Simulation summary

silanol-terminated alpha-quartz SiO2 (0001) surface, 9.7 OH nm⁻², all geminal, etch step (*O)2SiF2 + HF(g) → (*O)SiF3 + *OH (HF breaking the Si-O back bond, with a neighbouring group of the surface as the proton's relay), 1.44 nm² cell; HSE06-D3(BJ)//r2SCAN+rVV10 (remark: r2SCAN+rVV10 missed its lab check on barriers; a higher saddle may lie on the way; the saddle covers only a later part of the step); activation barrier (from the adsorbed state): 1.18 eV; transition-state energy (relative to the separated reactants): 0.66 eV
H/Si(001)-(2×1), reaction H* + H* → H2(g) (recombinative desorption; both atoms leave one Ge atom) with both atoms from the first of two neighbouring top atoms that aren't dimerised (GeH-H and GeH-H), 2.36 nm² cell; RPBE//r2SCAN+rVV10 (remark: r2SCAN+rVV10 missed its lab check on barriers); activation barrier: 1.59 eV; reverse barrier (from the adsorbed products): 0.66 eV
Si0.5Ge0.5(100) (2×1) reconstruction with one Cl on each atom of the dimers, etch step (*Si)SiCl3 + HCl(g) → *SiH + SiCl4(g) (HCl breaking the last Si-Si back bond; once the site has reacted with 2 HCl), 1.22 nm² cell; r2SCAN+rVV10 (remark: this method missed its lab check on barriers; a higher saddle may lie on the way; a lower path may exist; includes the strain of a crowded layer; one random arrangement of the alloy); activation barrier (from the adsorbed state): 1.93 eV; transition-state energy (relative to the separated reactants): 1.75 eV; reverse barrier (from the adsorbed products): 3.67 eV; overall barrier (largest rise from any state to a later one, desorption included): 1.93 eV
NH2/NH-terminated β-Si3N4(0001) (6.0 NH2 nm⁻², 6.0 NH nm⁻²), reaction N-AlMeCl* + NH3 → N-AlCl(NH2)* + CH4 (co-reactant's ligand exchange; following N-H* + AlMe2Cl → N-AlMeCl* + CH4; the grafted Al is bonded to one N and two NH2 of the surface), 1.50 nm² cell; r2SCAN+rVV10 (remark: this method missed its lab check on barriers); activation barrier (from the adsorbed state): 1.41 eV; transition-state energy (relative to the separated reactants): 1.02 eV; reverse barrier (from an intermediate): 2.54 eV